Simulation summary

Crystal & Space group & Method & Stiffness matrix element C33 [GPa] & Stiffness matrix element C44 [GPa] & Drude ħω_p (rms average over x, y and z) [eV] & in-plane Drude plasma frequency [eV] & Drude plasma energy ħω_p along the c axis [eV] & Direction-averaged ρλ [10⁻¹⁶ Ω m²] \\
\hline
Hf$_{2}$Mo & P-3m1 & PBEsol & 220.1 & 46.49 & 4.258 & 4.093 & 4.569 & 9.793 \\